[PBEsol] rock-salt InN [Fm-3m]: density = 8.522 g/cm³, mean distance to the nearest neighbour = 2.324 Å, lattice constant a = 4.648 Å, mean distance from the N site to its 6 nearest neighbours = 2.324 Å [observed: InN (hexagonal, P63mc): density = 6.88 g/cm³ (298 K)]
[r2SCAN] ZrMnZn4 [F-43m]: density = 7.473 g/cm³, mean distance to the nearest neighbour = 2.656 Å, lattice constant a = 7.129 Å, mean distance from the Mn site to its 16 nearest neighbours = 2.987 Å
[r2SCAN] Al2In3N2As3 [R3m]: density = 5.261 g/cm³, mean distance to the nearest neighbour = 2.255 Å, lattice constant a = 3.836 Å, lattice constant c = 48.38 Å, mean distance from the N site to its 4 nearest neighbours = 2.214 Å
[r2SCAN] Cd4TeO3 [P-43m]: density = 6.539 g/cm³, mean distance to the nearest neighbour = 2.308 Å, lattice constant a = 5.415 Å, mean distance from Te to its 4 nearest neighbours = 2.689 Å, mean distance from O to its 4 nearest neighbours = 2.253 Å